First-principles data

crystal & system & method & remark & Ga 2p core-level binding energy shift relative to the Ga average in the defect-free film [eV] \\
\hline
amorphous InGaZnO4 & Ga atom (neighbours O at 1.85, 1.87 and 1.92 Å; H at 1.60 Å; nearest metal Ga at 2.97 Å; 1.6 Å from the defect) at interstitial H (charge -1; as H on metal; nearest metals Ga at 1.6 Å, Zn at 2.0 Å, Ga at 2.8 Å, In at 3.0 Å and Ga at 3.3 Å) & LAK ΔSCF on r²SCAN geometries & not checked against measurements; a learned potential made the glass; usually not the lowest form at this charge; includes a lasting rearrangement of the glass; without the cell's charged background, about 0.2 eV higher per unit of positive charge & 0.02 \\